the reaction cyclo[C(CH2CH3)(O)CCHCHCHCH]* → cyclo[C(CH2CH3)(O)CCCHCHCH]* + H* on Mo(321) was studied in harmonic transition-state theory on r2SCAN+rVV10//rev-vdW-DF2 (remark: the same calculation in rev-vdW-DF2 missed its lab check on barriers), where its 200 °C forward rate constant, log10(k/s⁻¹) equals 6.9, its 300 °C forward rate constant, log10(k/s⁻¹) equals 8.0, its 400 °C forward rate constant, log10(k/s⁻¹) equals 8.9 and its log10 of the reverse rate constant in s⁻¹ at 300 °C, per site at unit coverages equals -0.8.
a free-standing (100) film of 8 cation layers cut from tetragonal (P42/nmc) ZrO2 (indexed on a 3.6 × 3.6 × 5.2 Å cell, at +1.5% biaxial strain, bare) was studied in r2SCAN on r2SCAN+rVV10 geometries (remark: not checked against measurements; it may have no barrier to the lower form; only metastable), where its surface energy (mean of both faces, relative to the equally strained crystal) equals 1.69 J/m2, its ΔE vs. unstrained bulk m-phase (P21/c) equals 595.4 meV per cation and its absolute difference in E_vac between the top and bottom surfaces equals 0.00 eV.
A Ga atom (bonded to 4 O; 3.08 Å from the defect) at interstitial H (charge -1; as a hydroxyl; nearest metals Ga at 2.4 Å, In at 2.6 Å, Ga at 2.7 Å, Ga at 2.9 Å and Zn at 3.1 Å) in melt-quenched amorphous InGaZnO4 (quench rate 3 K/ps) was studied in HSE06 on r2SCAN geometries (remark: such values missed their lab check; a learned potential made the glass; metals trap two of the electrons, and in HSE06 such forms are almost never as stable as charge +1), where its C_Q (e²qQ/h) of ⁷¹Ga equals 21.7 MHz.
Within RPBE//rev-vdW-DF2, the reaction SiCl2OH* → SiCl2* + OH* on Si-terminated hexagonal MoSi2(10-11) is found to have an activation barrier relative to the adsorbed reactant of 0.16 eV.